MACE-MPA-0 (machine-learned potential) run on PbTiO3 (lead titanium oxide) (space group Pm), indium-for-lead substitution (In_Pb), 1 out of 6 finished: ΔE_sub = 0.98 eV